Calculated properties

| compound | symmetry | functional | G [GPa] | Young's modulus (Y) [GPa] |
|---|---|---|---|---|
| TlGaO2 | Ima2 | DFT-r2SCAN | 19 | 54 |
| ordered Cd0.5Zn0.5Te | I-42d, #122 | r2SCAN+rVV10 | 19 | 49 |
| Mn3Rh2Ir2 | I4/mmm | DFT-r2SCAN | 132 | 327 |
| KLa4AlTiTa4O20 | P-1 | DFT-r2SCAN | 29 | 70 |
| V3C2 | Cmcm, #63 | DFT-PBEsol | 178 | 444 |
| Ti5BSb3 | P63/mcm, #193 | DFT-r2SCAN | 84 | 207 |
| WRe2Ni9 | P63/mmc | DFT-r2SCAN | 101 | 268 |
| Ga2Mg2BaN4 | P4/m, #83 | r2SCAN+rVV10 | 79 | 198 |
| Ni3Ge2Si | P21/c, #14 | DFT-PBEsol | 73 | 190 |
| B82-AlZr2 | P63/mmc, #194 | DFT-r2SCAN | 59 | 149 |
| V15TiZn7GdO48 | P1, #1 | DFT-r2SCAN | 42 | 108 |
| AlAuPd6 | Cmcm, #63 | DFT-r2SCAN | 50 | 138 |
| Th2Ac2O7 | Fd-3m, #227 | r2SCAN+rVV10 | 64 | 166 |
| Lu2HfS5 | C2/m | r2SCAN+D4 | 30 | 75 |
| Mo14KSe4 | P4/mmm, #123 | DFT-r2SCAN | 50 | 127 |
| GaInZnO4 | R3m, #160 | DFT-r2SCAN | 64 | 171 |
| ZrCl3 | P63/mcm, #193 | r2SCAN+D3 | 11 | 26 |
| W7ZrCa23PoO48 | P-1, #2 | DFT-r2SCAN | 68 | 175 |
| Ir2Ba5O12 | R-3m, #166 | DFT-r2SCAN | 39 | 100 |
| InKTe2 | I4/mcm, #140 | r2SCAN+rVV10 | 14 | 34.5 |
| Ag2GeTeO6 | R3, #146 | r2SCAN+rVV10 | 19 | 55 |
| Ta48CrSi15 | P1 | DFT-r2SCAN | 92 | 242 |
| AsSeCl | P21/c, #14 | r2SCAN+rVV10 | 5 | 14 |
| Sc4K3Te8 | R-3m, #166 | r2SCAN+rVV10 | 17 | 42 |